First-principles data

Calculations on Si_i in Si (elemental silicon) (charge +1, spin 1/2, about C3v symmetry, nucleus: Si with 4 Si at 2.38 to 2.39 Å, 2.79 Å from the atom with the most spin) with DD-PBE0 on HSE06 geometries (remark: this charge is never the stable one) yield a net spin within the atom's Voronoi cell of 0.014 electrons.
With CCSD(T)//ωB97X-D3(BJ), we obtain for gaseous SbOBr (name: bromooxoantimony) (remark: not checked against measurements) a vertical ionization potential of 10.19 eV, an adiabatic ionization energy of 9.92 eV, a vertical electron affinity (VEA) of 1.65 eV, an adiabatic EA of 1.94 eV and an E(neutral) − E(anion) at the anion's equilibrium geometry of 1.99 eV.
With r²SCAN-D4//ωB97X-D3(BJ), we obtain for the reactant complex of the gas-phase ligand exchange Pt(acac)2 + AlH3 → PtH(acac) + AlH2(acac) (singlet; acac: acetylacetonate) (remark: not checked against measurements) a H(298 K) − ΣH(free reactants, 298 K) of -79.3 kJ mol⁻¹.
With r²SCAN with spin–orbit coupling, we obtain for cubic Laves phase YRh2 (r²SCAN geometry) a product of bulk resistivity and electron mean free path, ρ₀λ, for constant mean free path of 16.8 ×10⁻¹⁶ Ω m².
With ωB97M-V//ωB97X-D3(BJ), we obtain for the gas-phase dissociative electron attachment e⁻ + AlCl(OMe) → Al(OMe) + Cl⁻ (remark: not checked against measurements) a 0 K thermochemical limit for the reaction of -0.78 eV.
With B2GP-PLYP-D3(BJ)//ωB97X-D3(BJ), we obtain for the gas-phase dissociative ionization e⁻ + MoO2Cl(NEt2) → MoO2(NEt2) + Cl⁺ + 2 e⁻ (remark: not checked against measurements) a 0 K thermochemical limit for the reaction of 17.42 eV.
Calculations on the Σ41 (910)[001] symmetric tilt grain boundary in fcc Cu with r²SCAN + Landauer transport (remark: this method missed its lab check) yield an areal resistance of 0.0720 fΩ m², a mean electron reflection probability of 7.44 % and an area-normalised Landauer conductance, G/A of 1.034 ×10¹⁵ S/m².
With DFT-r2SCAN, we obtain for t-phase Hf0.5Zr0.5O2 (space group P42/nmc) with 12.5 cation% Sn (σ = 0, single SQS configuration, Hf14Zr14Sn4O64) (remark: not checked against measurements; the tetragonal cell is distorted, and is tetragonal only on average) an average ion-clamped dielectric constant ε∞ of 4.80.
Calculations on a short-circuited TiC(111)/Al0.67Sc0.33N(0001)/TiC(111) capacitor with a wurtzite film and Ti-terminated electrodes (8 cation layers thick, ordered alloy with minority cations in zigzag chains, rock-salt TiC strained to match the film, abrupt interfaces, single domain) with self-consistent HSE06 on r²SCAN+rVV10 geometries (remark: not checked against measurements; the electrode is strained by up to 7.1%; a band edge is near the Fermi level in r2SCAN+rVV10, so carriers may spill into the film; a hybrid is unreliable in the metal) yield an internal electric field along the film normal (positive along the polarization) of -3.4 MV/cm.
With DFT-r2SCAN, we obtain for a Ga atom (neighbours O at 1.84, 1.85, 1.88 and 1.88 Å; nearest metal Ga at 2.97 Å; 4.73 Å from the defect) at an O vacancy (charge +1; the missing O was bonded to 2 Ga and 1 Zn; nearest metals Ga at 1.9 Å, Ga at 2.0 Å, Zn at 2.5 Å, Ga at 3.0 Å and Ga at 3.2 Å) in amorphous Ga-Zn oxide (Ga:Zn = 5:1) (remark: a learned potential made the glass; this form is never the stable one in HSE06) an atomic s spin population ρs in the PAW sphere of 0.004 electrons, a p-projected spin density integrated over the atomic PAW sphere of 0.004 electrons and a d spin density integrated over the atom's PAW sphere of 0.001 electrons.
With RPA+rSE@PBEsol//r²SCAN+rVV10, we obtain for RuO4/m-ZrO2(-111) (clean surface) (intact molecule, surface coverage 0.75 nm^-2) (remark: not checked against measurements) an Ead (negative values indicate attraction to the surface) of -1.59 eV.
With r²SCAN+rVV10, we obtain for the etch step (*O)2(*S)SiF + HF(g) + HF(g) → (*O)2SiF2 + *SH + HF(g) (HF breaking the Si-S back bond, with a second HF as the proton's relay; S in place of one of the site's O neighbours) on α-cristobalite SiO2(101) surface with 4.9 single silanols/nm² (periodic slab with a lateral area of 1.63 nm²) (remark: not checked against measurements) a simultaneous adsorption energy of both reactant molecules (below zero when bound) of -1.15 eV, an overall reaction energy (isolated reactants to isolated products) of -0.20 eV, an energy change on forming the adsorbed products from the separated reactants of -0.51 eV and a desorption energy of the gas-phase product of 0.31 eV.